Computed values

Ba2PtNiO6 [Fm-3m] / GGA-PBEsol / mass per unit volume: 8.144 g/cm^3 / mean distance to the closest neighbouring atom: 2.152 Å / unit-cell parameter a: 7.986 Å / mean distance d_avg of the 9 nearest atoms from the Ba site: 2.823 Å